Calculated properties

Formula; System; Functional; Remark; Result
a 4-layer stack of WSi2N4 in AbBcBbA BcCaCcB CaAbAaC BcCaCcB stacking; sites lettered from the bottom, anions in capitals; DFT-LDA; not checked against measurements; "a (constrained to the monolayer lattice constant aML) 2.885 Å; electrostatic potential step Δφ across the slab (vacuum above minus below) 140.9 mV; out-of-plane 2D polarization (positive upward) 1.248 pC/m"
bilayer GeI2 in antiparallel alignment as it slides from the AbC AcB to the AbC BaC configuration; stacking listed bottom to top, anions in uppercase; rev-vdW-DF2; not checked against measurements; "a (constrained to the monolayer lattice constant aML) 4.231 Å; shift in the vacuum electrostatic potential step, Δ(V_above − V_below) -19.3 mV; 2D switchable OOP polarization (half the absolute change in dipole moment per area) 0.085 pC/m; 2D elastic stiffness constant C11 of the monolayer 26.0 N/m; 2D elastic stiffness constant C12 of the monolayer 6.3 N/m"
a bilayer of GaSe-type GaInSe2 (Se-Ga-In-Se from the bottom) on SnSe2 sliding from AbC AccA to AbC BaaB stacking; sites lettered from the bottom, anions in capitals, strained to a common lattice; optB86b-vdW; not checked against measurements; "in-plane lattice parameter a 3.862 Å; shift in the vacuum electrostatic potential step, Δ(V_above − V_below) -95.3 mV; 2D switchable OOP polarization (half the absolute change in dipole moment per area) 0.422 pC/m"
a bilayer of GaSe-type GaInSe2 (Se-In-Ga-Se from the bottom) on ZrSe2 sliding from AbC AbbA to AbC BccB stacking; sites lettered from the bottom, anions in capitals, strained to a common lattice; r2SCAN+rVV10; not checked against measurements; "in-plane lattice parameter a 3.832 Å; ZrSe2 layer biaxial strain 1.07 %; biaxial strain of the GaSe-type GaInSe2 (Se-In-Ga-Se from the bottom) layer -1.04 %; magnitude of the electrostatic potential step across a lone GaSe-type GaInSe2 layer on this lattice 0.293 V; shift in the vacuum electrostatic potential step, Δ(V_above − V_below) -43.8 mV; 2D switchable OOP polarization (half the absolute change in dipole moment per area) 0.194 pC/m"
WSSe bilayer on the AbA BcB-to-AbA CaC sliding path, upper layer Se-W-S and lower layer S-W-Se (bottom to top); P⊥ = 1 GPa, sites bottom → top, anions uppercase; rev-vdW-DF2; not checked against measurements; "a (constrained to the monolayer lattice constant aML) 3.234 Å; shift in the vacuum electrostatic potential step, Δ(V_above − V_below) 102.9 mV; 2D switchable OOP polarization (half the absolute change in dipole moment per area) 0.455 pC/m; 2D elastic stiffness constant C11 of the monolayer 137.3 N/m; 2D elastic stiffness constant C12 of the monolayer 26.4 N/m"
bilayer of GaSe-type In2SSe (S-In-In-Se from the bottom) on InSe sliding from AbbA BaaB to AbbA CbbC stacking; stacking listed bottom to top, anions in uppercase, layers strained to a common in-plane lattice constant; optB86b-vdW; not checked against measurements; "in-plane lattice parameter a 3.982 Å; shift in the vacuum electrostatic potential step, Δ(V_above − V_below) 17.7 mV; 2D switchable OOP polarization (half the absolute change in dipole moment per area) 0.078 pC/m"
a 4-layer stack of GaS in AbbA BccB CbbC BccB stacking; sites lettered from the bottom, anions in capitals; r2SCAN+rVV10; -; a (constrained to the monolayer lattice constant aML) 3.576 Å
SnSSe (Se-Sn-S from the bottom) on PtSe2 bilayer sliding from AbC AbC to AbC BcA stacking; stacking listed bottom to top, anions in uppercase, layers strained to a common in-plane lattice constant; optB86b-vdW; not checked against measurements; "in-plane lattice parameter a 3.729 Å; shift in the vacuum electrostatic potential step, Δ(V_above − V_below) -101.8 mV; 2D switchable OOP polarization (half the absolute change in dipole moment per area) 0.451 pC/m"
4-layer stack of MoSi2N4 in AbBcBbA CaAbAaC AbBcBbA BcCaCcB stacking; stacking listed bottom to top, anions in uppercase; optB86b-vdW; not checked against measurements; "a (constrained to the monolayer lattice constant aML) 2.903 Å; electrostatic potential step Δφ across the slab (vacuum above minus below) 138.3 mV; out-of-plane 2D polarization (positive upward) 1.225 pC/m"
bilayer of SnSSe (S-Sn-Se from the bottom) sliding from AbC AbC to AbC BcA stacking; stacking listed bottom to top, anions in uppercase; DFT-LDA; not checked against measurements; "a (constrained to the monolayer lattice constant aML) 3.696 Å; shift in the vacuum electrostatic potential step, Δ(V_above − V_below) 97.3 mV; 2D switchable OOP polarization (half the absolute change in dipole moment per area) 0.431 pC/m; sliding activation energy out of AbC AbC stacking 41.26 meV per unit cell; sliding barrier per unit area out of AbC AbC stacking 3.488 meV/Å^2; sliding barrier out of AbC BcA stacking 6.23 meV per unit cell"
bilayer of GaSe-type Ga2SeTe (Se-Ga-Ga-Te from the bottom) on ZrSe2 sliding from AbC AbbA to AbC BccB stacking; stacking listed bottom to top, anions in uppercase, layers strained to a common in-plane lattice constant; DFT-LDA; not checked against measurements; in-plane lattice parameter a 3.789 Å
6-layer stack of WSe2 in AbA CaC AbA CaC AbA BcB stacking; stacking listed bottom to top, anions in uppercase; DFT-LDA; not checked against measurements; "a (constrained to the monolayer lattice constant aML) 3.252 Å; electrostatic potential step Δφ across the slab (vacuum above minus below) -65.9 mV; out-of-plane 2D polarization (positive upward) -0.583 pC/m"
a 6-layer stack of BN in Ab Bc Ca Ab Ca Ab stacking; sites lettered from the bottom, anions in capitals; DFT-LDA; not checked against measurements; "a (constrained to the monolayer lattice constant aML) 2.489 Å; electrostatic potential step Δφ across the slab (vacuum above minus below) 446.4 mV; out-of-plane 2D polarization (positive upward) 3.953 pC/m"
parallel MgBr2-on-HfSe2 heterobilayer sliding from the AbC AbC to the AbC BcA configuration; stacking listed bottom to top, anions in uppercase, layers strained to a common in-plane lattice constant; DFT-LDA; not checked against measurements; "in-plane lattice parameter a 3.703 Å; shift in the vacuum electrostatic potential step, Δ(V_above − V_below) -76.8 mV; 2D switchable OOP polarization (half the absolute change in dipole moment per area) 0.340 pC/m; sliding activation energy out of AbC AbC stacking 18.96 meV per unit cell; sliding barrier per unit area out of AbC AbC stacking 1.596 meV/Å^2; sliding barrier out of AbC BcA stacking 5.46 meV per unit cell"
bilayer of GaSe-type Ga2SeTe (Se-Ga-Ga-Te from the bottom) sliding from AbbA BccB to AbbA CaaC stacking; stacking listed bottom to top, anions in uppercase; DFT-LDA; not checked against measurements; "a (constrained to the monolayer lattice constant aML) 3.865 Å; shift in the vacuum electrostatic potential step, Δ(V_above − V_below) 75.9 mV; 2D switchable OOP polarization (half the absolute change in dipole moment per area) 0.336 pC/m; sliding barrier (out of AbbA BccB stacking) 22.43 meV per unit cell; sliding barrier per area (out of AbbA BccB stacking) 1.734 meV/Å²; sliding barrier (out of AbbA CaaC stacking) 14.24 meV per unit cell"
α-In2Se3-type monolayer of In2S2Se (S-In-S-In-Se from the bottom); polar initial geometry, 4-coordinated metal lower and 6-coordinated metal upper, then relaxed; DFT (r2SCAN); "not checked against measurements; another form is lower than the polar one"; "in-plane lattice parameter a 3.950 Å; thickness d (outermost atomic plane to outermost atomic plane) 6.44 Å; Δz of the middle anion above the metals' average 0.391 Å; out-of-plane 2D polarization (positive upward) -12.46 pC/m; electrostatic potential difference (top vacuum minus bottom vacuum) -1.408 V"